rev-vdW-DF2 predicts that RuCl4 adsorbed on Ru/Si-terminated CsCl-type RuSi(110) precovered with 4.1 N(CH3)2 per nm² (0.97 nm² cell) (remark: the surface itself rearranges; the layer rearranges into a higher form than its reference, and a lower one may exist; an adsorbed state may be short-lived) has a shortest bond from adsorbate Ru to surface Si of 2.27 Å, a shortest bond from adsorbate Ru to surface Ru of 2.92 Å, a shortest bond from adsorbate Cl to surface Ru of 2.42 Å and a longest Ru-Cl bond length within the adsorbate of 2.35 Å.